We ran PBEsol on a NbTa3P4(100) slab in Imm2 (film thickness 4.9 Å) and found that its calculated band gap is 0.0 eV.
We ran HSEsol on a CoCuLaP2(100) slab in I-4m2 (film thickness 5.9 Å) and found that its calculated band gap is 0.0 eV.
When Sc5Sb4Te in I4/mmm is calculated with r2SCAN, the calculated band gap is 0.0 eV.
When a NiCo2TiSi2(100) slab in Pmn21 (film thickness 5.4 Å) is calculated with HSE06, the calculated band gap is 0.0 eV.
We ran rev-vdW-DF2 on a Ti2CSb(11-20) slab in R-3m (film thickness 6.4 Å) and found that its calculated band gap is 0.0 eV.
When a palladium(0001) slab in R-3m (film thickness 20.4 Å) is calculated with PBEsol, the calculated band gap is 0.0 eV. Measurements on bulk Pd (Fm-3m) find a band gap of 0 eV (a metal, no gap).
We ran WC on HfTe2Cl2 in C2/m and found that its calculated band gap is 0.0 eV.
When a Pt3Ba(10-10) slab in R-3m (film thickness 7.9 Å) is calculated with HSE12s, the calculated band gap is 0.0 eV.
We ran optPBE-vdW on the (0001) surface of TaSn2 in P6222 (7.4 Å film) and found that its calculated band gap is 0.0 eV.
We ran r2SCAN on Ir5Zr in P2/m and found that its calculated band gap is 0.0 eV.
When GaPdSc in P-6m2 is calculated with HSE06, the calculated band gap is 0.0 eV.
When Cu2CoRu in P4/mmm is calculated with LDA, the calculated band gap is 0.0 eV.